Simulation summary

Within PBEsol+D3(BJ), an isolated sheet of CuInTe$_2$ (#115) (thickness of 5 layers) is found to have a valence band maximum below the vacuum level of 4.15 eV.
Within r²SCAN+rVV10, the (11-20) surface of Cd2HgZn2S5 (R3m) (6.0 Å film) is found to have a valence band maximum below the vacuum level of 6.25 eV.
Within r2SCAN, ordered Sc$_{0.75}$In$_{0.25}$N(11$\bar{2}$0) (#166) (thickness t = 8.0 Å) is found to have a valence band maximum below the vacuum level of 3.80 eV.
The point defect Bi$_{Pt}$ in a sheet of PtTe$_2$ (1 in every 12 substituted) was studied in HSE06, where its valence band maximum below the vacuum level equals 5.12 eV.
Within PBEsol, BaCl$_8$La$_2$(100) (#12) (thickness t = 8.4 Å) is found to have a valence band maximum below the vacuum level of 7.46 eV.
When the (110) surface of InP (F-43m) is measured, the ionisation energy is 5.77 eV (single crystal, (110) face, 1x1 surface). Within HSE06@PBE, zinc-blende InP(110) (#216) (thickness t = 12.5 Å) is found to have a valence band maximum below the vacuum level of 5.58 eV.
hexagonal Na$_3$P(0001) (thickness t = 8.8 Å) was studied in HSE03, where its valence band maximum below the vacuum level equals 2.91 eV.
An isolated sheet of ordered Hf$_{0.5}$Zr$_{0.5}$S$_2$ (#12) (thickness of 3 layers) was studied in optB88-vdW, where its valence band maximum below the vacuum level equals 6.74 eV.
Within B3LYP+D3(BJ), delafossite CuGaO$_2$(11$\bar{2}$0) (thickness t = 5.9 Å) is found to have a valence band maximum below the vacuum level of 5.78 eV.
AlB$_3$N$_2$P$_2$(010) (#8) (thickness t = 6.1 Å) was studied in PBEsol, where its valence band maximum below the vacuum level equals 4.81 eV.
Within PBE, rutile GeO$_2$(101) (#136) (thickness t = 4.8 Å) is found to have a valence band maximum below the vacuum level of 8.00 eV.
Within PBE+D3(BJ), an isolated sheet of GeI$_3$Na (#11) (1 ML) is found to have a valence band maximum below the vacuum level of 5.98 eV.